Calculated properties

compound; space group; method; ΔH_mix relative to TaC (Fm-3m) and NbC (Fm-3m) [meV per atom]; maximum zone-centre vibrational frequency of the computational cell [1/cm]
C₄NbTa₃; Pm-3m; PBE; -2.604; 604.5